[PBE+D3(BJ)] trigonal ordered Al0.25Ga0.75Te0.5Se0.25S0.25 [P3m1, #156]: formation energy per atom = -0.43 eV per atom
[PBE] cubic ordered Hf0.75Zr0.25C [Pm-3m, #221] (remark: doubtful: it includes the strain energy of another functional's geometry): formation energy per atom = -0.96 eV per atom
[PBE] orthorhombic PtPd5Si3 [Amm2, #38]: formation energy per atom = -0.70 eV per atom
[r2SCAN+D3(BJ)] trigonal ordered In0.5Ga0.5Se [P3m1, #156] (remark: doubtful: it includes the strain energy of another functional's geometry): formation energy per atom = -0.64 eV per atom
[PBEsol] geikielite (magnesium titanium trioxide) [R-3, #148]: formation energy per atom = -3.04 eV per atom; vs experimental value: formation enthalpy = -1573 kJ/mol (geikielite, rhombohedral, 298 K)
[AM05] ZrGa2-type TiAl2 (remark: doubtful: it includes the strain energy of another functional's geometry): formation energy per atom = -0.44 eV per atom
[LDA] orthorhombic TiNiGe [Pnma, #62] (remark: doubtful: it includes the strain energy of another functional's geometry): formation energy per atom = -0.76 eV per atom
[PET-MAD-S 1.6 (machine-learned potential)] tetragonal Zr2CN [P4/mmm, #123]: formation energy per atom = -1.57 eV per atom
[r2SCAN] LaRu3SiGe [P63/mmc] (remark: doubtful: it includes the strain energy of another functional's geometry): formation energy per atom = -0.55 eV per atom
[AM05] hexagonal Co2CuAg [P-6m2, #187] (remark: doubtful: it includes the strain energy of another functional's geometry): formation energy per atom = 0.39 eV per atom
[PBE] K2Pb3P [R-3m]: formation energy per atom = -0.12 eV per atom
[PET-OMat-S (machine-learned potential)] trigonal In3NP2 [P3m1, #156]: formation energy per atom = 0.00 eV per atom
[SevenNet-0 (machine-learned potential)] tetragonal YSi2TaO8 [I-4, #82]: formation energy per atom = -2.92 eV per atom
[MS2] Al2InGaO6 [R3] (remark: doubtful: it includes the strain energy of another functional's geometry): formation energy per atom = -2.39 eV per atom
[PW91] monoclinic YHfZrTi [Cm, #8] (remark: doubtful: it includes the strain energy of another functional's geometry): formation energy per atom = 0.13 eV per atom
[optB88-vdW] cubic Si4Ge3C [P-43m, #215]: formation energy per atom = 0.22 eV per atom